Simulation summary

Formula	Space group	System	Functional	Remark	Result
Ti2ZrHfN4	Pmm2	neutral vacant Hf site, 32-site supercell, all Δμ = 0 relative to the elemental phases	PBE	doubtful: it includes the strain energy of another functional's geometry	E_form 3.30 eV
Cu3AsSe4	I-42m	Sb substituting for As, 1 in 4	r2SCAN	doubtful: it includes the strain energy of another functional's geometry	energy of substitution -0.27 eV
SnPbSSe	R3m	-	PBE	-	V/N 27.5 A^3/atom
Hg2SeTe	Pmc21	-	PET-MAD-S 1.6 (machine-learned potential)	-	V/N 32.6 A^3/atom
CoMgO2 (100) surface	Pmn2_1	6.6 Å thick film	PBE	not the ground state	largest atomic spin magnetic moment 2.352 Bohr magnetons
ScYN2 (110) surface	P4/mmm	4.7 Å thick film	PBEsol	-	ionization energy 2.84 eV
CdZnMg6S8	P-1	-	PBEsol	doubtful: it relaxed to a cell whose proportions differ from the given one's by over 8%	electron band mass 0.33 mₑ
Al3P2As	P3m1	Sb-on-As substitution, sublattice concentration 1/4	PBE	-	a-axis length 3.975 Å; c-axis length 9.733 Å; average distance from the impurity site to the 4 nearest atoms 2.589 Å; ΔV_atom/V_atom 2.191 %
Pd3PtZr4Si3Ge	Pm	-	PET-OMat-S (machine-learned potential)	-	V/N 16.8 A^3/atom
PtPdGe2	Pmc21	(010) surface, 12.3 Å film	PBEsol	-	mean distance to the closest neighbouring atom 2.463 Å; vertical distance between the film's topmost and bottommost nuclei 10.97 Å; shortest interatomic distance d_min 2.429 Å
CoMnBaAs2 (100) surface	I-4m2	6.0 Å thick film	PBE	-	surface energy 0.93 J/m²
Sr2PbAl3Ge3H3	R3	-	PBEsol	-	E_f -0.31 eV/atom
ZrHfSe4	I-4m2	(100) surface, 7.9 Å film	PBEsol	-	mean distance to the closest neighbouring atom 2.544 Å; vertical distance between the film's topmost and bottommost nuclei 6.425 Å; shortest interatomic distance d_min 2.465 Å
ordered SrCl1.5I0.5	P-6m2	-	HSE06@PBE	-	theoretical bandgap energy 3.94 eV
Pt2PdLi2SN8	C2/m	-	r2SCAN	-	V/N 10.7 A^3/atom
GaInAsSb (11-20) surface	P3m1	8.7 Å thick film	LDA	doubtful: it includes the strain energy of another functional's geometry	surface energy 0.40 J/m²
ordered W0.5Mo0.5N (11-20) surface	P3m1	4.4 Å thick film	PET-MAD-S 1.6 (machine-learned potential)	-	surface energy 1.42 J/m²
Ni3RuGeSi	Pmn21	-	MACE-MPA-0 (machine-learned potential)	-	E_f -0.38 eV/atom
Mo3TaS6Se2	P3m1	neutral Se-on-S antisite (site 1 of 6), 36-atom cell, from the pure elements	PBE+D3(BJ)	-	E_form 0.48 eV
SnNi3	Pmmn	neutral vacant Ni site (site 2 of 2), cell size N_atoms = 32	r2SCAN	-	density of states within about 0.4 eV of the Fermi energy 0.750 states/eV per atom
ordered Ge0.375Si0.625	R3m	Sb-on-Ge substitution (site 3 of 3), sublattice concentration 1/12	PBE	doubtful: it includes the strain energy of another functional's geometry	energy of substitution 1.02 eV
TiMo3C2N2	P3m1	-	PBEsol	-	density of states within about 0.4 eV of the Fermi energy 0.432 states/eV per atom; near-E_F spin polarization -2.14 %; largest atomic spin magnetic moment 0.248 Bohr magnetons; energy relative to the composition-weighted average of TiMo3N4 and TiMo3C4 in their P-6m2 forms -46.88 meV atom⁻¹
GaIn3Se2S2	Pm	-	PBE+D3(BJ)	-	electron band mass 0.12 mₑ
HfSiN2O	Cc	-	PBE	doubtful	m_h* (harmonic average over directions) 1.839 mₑ